Task: estimate the HSE06 result for Cu1 Na1 Se1 [P63/mmc].
Answer: magnetic moment 0.00 μB/atom

Q: What does r2SCAN give for As2 Ni1 Y2 [P63/mmc]?
A: The magnetic moment is 0.00 μB/atom.

Task: estimate the G₀W₀@r2SCAN (with r2SCAN's spin-orbit coupling added) result for NaSbP2Se6 [P21].
Answer: theoretical lowest direct G₀W₀ quasiparticle gap including SOC 2.55 eV and theoretical Eg,dir − Eg (G0W0+SOC) 0.06 eV

Task: estimate the r2SCAN+rVV10, for the best-conducting or the mean polarisation result for B7 F6 Y6 [C2/m] (remark: above a zero of ε1 at 0.70 eV that is too damped to count).
Answer: lowest plasmon energy (best-conducting or mean polarization) 13.04 eV

Q: What does r2SCAN+rVV10 give for Ge3 Th1 [Cmcm]?
A: The formation energy per atom is -0.47 eV/atom.

Task: estimate the r2SCAN, for the best-conducting or the mean polarisation result for In1 Rh2 Sn2 [P-3m1].
Answer: lowest plasmon energy (best-conducting or mean polarization) 13.23 eV

Task: estimate the r2SCAN+rVV10 result for AgScF4 [P21/c].
Answer: magnetic moment 0.00 μB/atom

Task: estimate the HSE06 result for Ti2Os3Sb2 [R3m].
Answer: theoretical VBM–CBM gap 1.26 eV